Formula, System, Method, Remark, Result
the gas-phase dissociation PPhCl2 → PPhCl + Cl, -, CCSD(T)//ωB97X-D3(BJ), not checked against measurements, bond dissociation energy D_0 3.24 eV
amorphous In-Ga oxide (In:Ga = 1:2), "O atom (bonded to 1 In and 2 Ga at 1.86 to 2.06 Å), defect-free, quenched sample 6", LAK on r2SCAN geometries, such values missed their lab check; a learned potential made the glass, ¹⁷O quadrupole coupling C_Q (eQV_zz/h) 4.83 MHz
Ga-Zn-O in the amorphous phase (Ga:Zn at. ratio 2:1), "Zn atom (with a share of the trapped electrons; neighbours O at 1.99, 2.00 and 2.06 Å; nearest metal Ga at 2.56 Å; 4.32 Å from the defect) at interstitial H (charge -1; as a hydroxyl; nearest metals Ga at 2.4 Å, Ga at 2.4 Å, Ga at 2.7 Å, Zn at 2.8 Å and Ga at 3.1 Å)", LAK on r2SCAN geometries, "such values missed their lab check; a learned potential made the glass; metals trap two of the electrons; includes a lasting rearrangement of the glass; the sign means little, as η is near 1", ⁶⁷Zn C_Q -13.4 MHz; quadrupole asymmetry parameter η 0.91
"attack of HF2⁻, accompanied by NH4⁺, that cleaves the Ge–Si bond of GeH(SiH3)2-SiH3 (a molecular model of SiGe) in water", "3 extra explicit H2O, [preassociated etchant] = 1 M, direct route, no adduct", LC-ωPBE-D3(BJ)/SMD//B3LYP-D4, this method missed its lab check, "complexation free energy at 25 °C (reactant complex minus separated reactants) 23.0 kJ/mol; Gibbs energy of activation Δ‡G at 25 °C referenced to the separated reactants (Ge–F bond making, Ge–Si bond breaking, hydrogen transfer) 186.0 kJ/mol; ΔG(separated reactants → product complex) at 25 °C 31.6 kJ/mol"
unpassivated GaSb(110) surface, "etch step CH3Cl(g) → CH3 (on 1 Sb) + Cl (on 1 Ga) (CH3Cl breaking its C-Cl bond), computational cell spanning 1.58 nm² in the surface plane", r2SCAN+rVV10, "its k-points omit Γ, so the gap may be too wide", "position of the slab's highest filled level prior to reaction, with the vacuum level set to zero -5.12 eV; lowest unoccupied orbital energy of the initial slab on the absolute vacuum scale -3.79 eV"
reaction 2 MoH2Cp2(g) + (CH3)3CNH2(g) → Mo2N(s) + 61/14 CpH(g) + 31/14 CH4(g), -, RPBE//rev-vdW-DF2, "this method missed its lab check, putting depositions too far uphill", "ΔE_rxn (electronic) -0.88 eV; free energy of reaction, ΔGr, at 200 °C and a partial pressure of 1 bar for each gas -3.72 eV; free energy of reaction, ΔGr, at 300 °C and a partial pressure of 1 bar for each gas -4.30 eV; free energy of reaction, ΔGr, at 400 °C and a partial pressure of 1 bar for each gas -4.85 eV"
"hydroxylated monoclinic ZrO2(001), with 7.5 bridging OH per nm², after replacing 1.9 OH per nm² by F", "reaction OH(surface) + HF(g) → F(surface) + H2O(g), 1.07 nm² cell", r2SCAN+rVV10, not checked against measurements, "cumulative average reaction energy up to this coverage, starting from zero -0.49 eV; avg. reaction energy, initial coverage 0.9 nm⁻², final coverage as stated -0.49 eV"
COOH adsorbed on Mo(321) with an Br precoverage of 6.3 nm⁻², 1.11 nm² of surface per periodic cell, rev-vdW-DF2, -, minimum adsorbate–surface O–Mo distance 2.15 Å; minimum adsorbate–surface C–Mo distance 2.14 Å; longest O–C bond in the adsorbed species 1.35 Å; length of the O–H bond in the adsorbed state 0.99 Å
clean Ru(0001), "band of the symmetric Ru-C stretch of CH2 bonded to C and three Ru (mixed with the skeletal bend at Ru bonded to C and 9 Ru; one mode per cell) at the reacting site before the step Et* → CH2=CH2* + H* (earlier: Et is adsorbed alone), cell covering 1.0 square nanometres", DFT-PBEsol, -, d_avg of the bonds involved in the stretching mode 2.173 Å
In-Zn-O in the amorphous phase (In:Zn at. ratio 1:2), "O atom (bonded to 2 In and 2 Zn; 3.81 Å from the defect) at interstitial H (charge -1; as H on metal; nearest metals Zn at 1.6 Å, Zn at 1.8 Å, Zn at 2.5 Å, In at 2.9 Å and Zn at 3.3 Å)", HSE06 on r2SCAN geometries, such values missed their lab check; a learned potential made the glass; usually not the lowest form at this charge, ¹⁷O quadrupole coupling C_Q (eQV_zz/h) 2.28 MHz
bare Pt(100), "recoil ejection of Pt from the surface, kick along the outward normal to the Pt atom, which has 8 Pt-Pt bonds to the surface and is outermost, 1.23 nm² cell at 0 K, one trajectory after a recoil of 7.418 eV", r2SCAN molecular dynamics, -, PE gain (t = 214.26 fs) 6.38 eV; PE gain (t = 286.26 fs) 6.26 eV
zircon-type HfSiO4, "(N_{O} + B_{Si}) complex, charge +3, spin 1/2, about C1 symmetry, nucleus: Si with 4 O at 1.62 to 1.64 Å, 3.06 Å from the atom with the most spin", DD-PBE0 on HSE06 geometries, -, Voronoi spin population of the atom 0.001 electrons